r2SCAN+rVV10//rev-vdW-DF2 gives CH2C* dissociation to CH2* and C* over Si-terminated tetragonal MoSi2 (112) (remark: the same calculation in rev-vdW-DF2 missed its lab check; the surface itself rearranges; the saddle has no imaginary mode on a rigid slab) an activation barrier from the adsorbed reactant of 1.37 eV.
HSE06 predicts that a B-on-Se substitution in Mg1 Se8 Zn7 [F-43m, No. 216] (ordered alloy, 16e site, 4 Zn neighbours at a mean 2.47 Å) (remark: a charge may not be stable) has a zero phonon line (electron capture at charge 0) of 1.31 eV, a relaxation energy (electron capture at charge 0) of 1.16 eV, a mean phonon energy (electron capture at charge 0) of 15 meV, a lower bound on the Huang Rhys factor (electron capture at charge 0) of 79.3 and a classical barrier to nonradiative capture (electron capture at charge 0) of 0.00 eV.
harmonic transition-state theory on optB88-vdW//rev-vdW-DF2 predicts that the reaction Ni(tmeda)Cl* → Ni(tmeda)* + Cl* on Ni/Si-terminated NiSi(010) (axes b < a < c) (tmeda: tetramethylethylenediamine) (remark: the same calculation in rev-vdW-DF2 missed its lab check on barriers; only an estimate, as no saddle converged) has a log10 of the forward rate constant in s⁻¹ (200 °C) of 10.5, a log10 of the forward rate constant in s⁻¹ (300 °C) of 10.8, a log10 of the forward rate constant in s⁻¹ (400 °C) of 11.1 and a log10 of the backward rate constant in s⁻¹ (300 °C, per site at unit coverages) of 6.9.
r2SCAN+rVV10 predicts that monoclinic (P21/c) Hf0.5Zr0.5O2 with Sn on 6.25% of the cation sites (clamped to the polar phase's (111) plane at -2% biaxial strain, in its own lowest orientation, one quasi-random Hf15Zr15Sn2O64 cell) (remark: the monoclinic phase is strongly distorted) has a density of 7.986 g/cm³ and an effective polar phonon frequency of 318 cm-1.
ωB97M-V/SMD//B3LYP-D4 gives aqueous Si-O scission with the H3PO4/H3O⁺ pair as the etchant (Si(OSiH3)(OH)2-OH cluster for SiO2) (associative route in 1 M pre-associated etchant with 3 extra explicit solvent waters) (remark: this method missed its lab check; the change with temperature is unreliable) a Gibbs energy barrier at 80 °C (largest rise from the reactants or any minimum reached first) of 79.2 kJ/mol, a log10 of the Eyring rate per bond in s⁻¹ (80 °C, 1 mol/L of preassociated etchant) of 1.1, a Gibbs energy barrier at 160 °C (largest rise from the reactants or any minimum reached first) of 96.1 kJ/mol and a log10 of the Eyring rate per bond in s⁻¹ (160 °C, 1 mol/L of preassociated etchant) of 1.4.
one-shot HSE06 on r2SCAN+rVV10 orbitals and geometries predicts that a free-standing ZrO2 slab (parent phase: monoclinic P21/c, orientation: (001), cation layers: 6) (bare 2×1 supercell of 54 Å² with 1 Si substituting for Zr, dopants in cation layer 2 from the surface) (remark: not checked against measurements; the k-mesh can miss a band edge) has an ionisation energy (face near the dopants) of 8.61 eV, an ionisation energy (far face) of 8.86 eV, an electron affinity (face near the dopants) of 3.26 eV, an electron affinity (far face) of 3.51 eV and a calculated band gap (counting any surface states) of 5.34 eV.
r2SCAN ΔSCF on r2SCAN+rVV10 geometries gives a surface O atom (bonded to H and Si, and to Al of the adsorbate; donating an H bond to O; level with the adsorbate-free surface's top heavy atom) beside the adsorbed product of the step O-AlMeCl* + O3 → O-AlCl(CH2-OOOH)* (earlier: AlMe2Cl monomer binds at O-H and loses Me as CH4) on α-cristobalite SiO2(101) with 4.9 single silanols per nm² (coverage 0.61 per nm²) (remark: its lab check passed, but had no case like this; the product may have lower forms) a core-level O 1s binding energy (from the vacuum level of the adsorbate-free surface, calibrated to one measured line) of 539.38 eV, a core-level O 1s binding-energy shift (relative to the substrate's own line) of 1.41 eV, an initial-state part of the O 1s shift (relative to the substrate's own line) of 1.29 eV and a final-state (screening) part of the O 1s shift (relative to the substrate's own line) of 0.12 eV.
harmonic transition-state theory on rev-vdW-DF2 predicts that CH3NC(CH3)(O)NCH3* decomposition to Me-amd* and O* over Co(0001) (Me-amd: N,N'-dimethylacetamidinate) (remark: this method missed its lab check on barriers) has a log10 of the forward rate constant in s⁻¹ (200 °C) of 11.9, a log10 of the forward rate constant in s⁻¹ (300 °C) of 12.2, a log10 of the forward rate constant in s⁻¹ (400 °C) of 12.4 and a log10 of the backward rate constant in s⁻¹ (300 °C, per site at unit coverages) of -0.4.
HSE06 gives a near-interface H_i at the Al0.25Ga0.75N(0001)/Al2O3 interface (z = 0.9 Å into the Al0.25Ga0.75N from interface 2, Al0.25Ga0.75N N face (000-1) against Al2O3, coordination 1 N (q = +1) and 2 Al (q = -1)) (remark: one site in one model; the H stays a proton, with its electrons on the stack's own atoms; this method missed its lab check) an isotropic Ga-69 hyperfine coupling of the atom with the most spin (charge state 0) of 2090.2 MHz.
PBEsol on HSE06 geometries gives a Pd-on-Ga substitution in α-GaN (charge 0, spin 3/2, about C3v symmetry, nucleus: N with 4 Ga at 1.94 to 1.95 Å, 4.92 Å from the atom with the most spin, mean of 6 alike) an isotropic ¹⁴N hyperfine coupling a of 1.23 MHz, an axial ¹⁴N hyperfine coupling b (A∥ = a + 2b) of 0.39 MHz, a quadrupole coupling eQVzz/h of ¹⁴N of -0.07 MHz and a net spin on the atom (in its Voronoi cell) of 0.021 electrons.
r2SCAN molecular dynamics gives the recoil ejection of W from the surface of initially clean W(110) with 4.7 O atoms added per nm² (out-of-plane outward kick to W, recoil energy 12.58 eV, surface bonds 10 W-W and 2 W-O, 1.15 Å below the highest atom, 0.85 nm² cell, T 0 K, one MD run) a gain in potential energy (at 152.23 fs) of 10.46 eV, a gain in potential energy (at 206.23 fs) of 10.17 eV and a gain in potential energy (at 272.23 fs) of 10.82 eV.
HSE06+D3(BJ)//r2SCAN+rVV10 predicts that the Mn_4 cluster on the clean wurtzite ZnO(10-10) surface (most stable configuration found, no reaction with the surface) (remark: the same calculation in r2SCAN+rVV10 missed its lab check; rests on an intact structure that is metastable against reacting with the surface; the program warned about an electronic state) has a binding energy per atom against free atoms (positive if bound) of 2.16 eV and an energy to split into adsorbed clusters of 2 and 2 atoms of 0.15 eV.
r2SCAN+rVV10//rev-vdW-DF2 predicts that the loss of one H atom from adsorbed CH3CH2I to the Ru(0001) surface, leaving CH2CH2I* and H*, at a CH2CHCH2 precoverage of 2.9 per nm² (slab area 1.02 × 10⁻¹⁴ cm² per cell) (remark: the same calculation in rev-vdW-DF2 missed its lab check on clean surfaces' barriers; the clean surface's value is doubtful) has an energy of the transition state less that on the clean surface, both relative to the gas of 1.08 eV.
GGA-PBEsol gives the band of the symmetric C-H stretch of CH3 bonded to N (one mode per cell) at the reacting site after the step SiMe3(NMe2) → SiMe3* + NMe2* on bare Mo(110) (1.1 nm² cell) (remark: such values missed their lab check in r2SCAN+rVV10; the product may have lower forms) a harmonic wavenumber of 2764 cm-1.
GGA-PBEsol predicts that Zn-Hf co-doped h-BN-like AlN (8.33% Zn, 8.33% Hf of cation sites), constrained to be planar (wz (0001) in-plane lattice, ε_∥ = +3%, 1 SQS, Al40Zn4Hf4N48) (remark: not checked against measurements) has an energy relative to the wurtzite film of 141.2 meV per formula unit.
r²SCAN predicts that the H interstitial in theta-Al2O3 (charge +1, Cs symmetry, local vibrational mode: the 2nd highest of 2, a bend or wag of H across its bond to O) has an isotope shift of the harmonic wavenumber (¹⁸O in place of ¹⁶O at an O 0.97 Å from the defect's H) of -3.2 cm-1.